| compound | symmetry | functional | result |
|---|---|---|---|
| rhodium palladium antimonide RhPd2Sb6 | P-31m, #162 | r2SCAN | electron occupation of the 4d subshell per rhodium atom 8.4; occupied Rh 4d band centre relative to EF -2.71 eV; electron occupation of the 4d subshell per palladium atom 9.2; occupied Pd 4d band centre relative to EF -3.99 eV; electron occupation of the 5s subshell per antimony atom 1.7; occupied Sb 5s band centre relative to EF -9.34 eV |
| C3H4N6O | P21/c, #14 | r2SCAN+rVV10 | shear modulus μ 6.9 GPa; modulus of elasticity in tension 18.0 GPa; negative ratio of transverse to axial strain 0.31; theoretical density 1.75 g/cm^3; bulk modulus 15.4 GPa; AU 1.3 |